DFT results

[PET-OMat-S (machine-learned potential)] Cu6SeS5 (Cm): volume = 17.4 Å³ per atom
[GW (G₀W₀@PBE)] GaIn3O6 (R3), -2.4% equibiaxial strain in (0001), other strain components zero: computed band gap = 3.20 eV
[r2SCAN meta-GGA] Zn4SSe2Te (P3m1), biaxial ε∥ = +0.8%, (0001) plane: lattice constant a = 4.064 Å, lattice constant c = 13.19 Å, density = 5.095 g/cm³, mean distance to the nearest neighbour = 2.441 Å, shortest distance from Se to its first shell of neighbours = 2.460 Å, longest distance from Se to its first shell of neighbours = 2.477 Å
[SevenNet-0 (machine-learned potential)] SnGeSb4S8 (Cm): lowest optical phonon at the zone centre (negative if imaginary) = -147.2 cm⁻¹
[GGA-PBEsol] TiTaO4 (P-4m2): density of states within about 0.2 eV of the Fermi level = 0.744 states/eV per atom, spin polarisation near the Fermi level = 84.00 %, largest spin moment on one atom = 0.603 μB
[GGA-PBEsol] Ag2In2Si (Cm): density = 8.073 g/cm³, mean distance to the nearest neighbour = 2.800 Å, lattice constant a = 9.257 Å, lattice constant b = 4.114 Å, lattice constant c = 6.575 Å, β of the conventional cell = 128.9 °
[DFT-LDA] Pd2BaPAs (P4/mmm), biaxial ε∥ = +3%, (001) plane: density of states within about 0.2 eV of the Fermi level = 0.338 states/eV per atom
[PW91] MoFeNi2 (P4/mmm): magnetic moment = 0.85 μB per atom
[PET-OMat-S (machine-learned potential)] Al2InSc2N5 (Immm), +1.5% [100] uniaxial strain: energy relative to the unstrained cell = 2.811 meV/atom, uniaxial stress, positive in tension = 5.442 GPa
[AM05+SOC] AuSb2 (Fm-3m): density of states within about 0.2 eV of the Fermi level = 0.330 states/eV per atom, mean Fermi velocity = 10.74 10⁵ m/s
[RPBE] GaMn3N (Pm-3m): density of states within about 0.2 eV of the Fermi level = 0.789 states/eV per atom, spin polarisation near the Fermi level = -28.17 %, largest spin moment on one atom = 1.020 μB; vs lab value: ordered moment 2.34 μB (cubic, for Mn, 4.2 K)
[r2SCAN meta-GGA] LiCu3Al4O8 (C2), -1.5% biaxial strain in the (010) plane: electron effective mass = 0.62 electron masses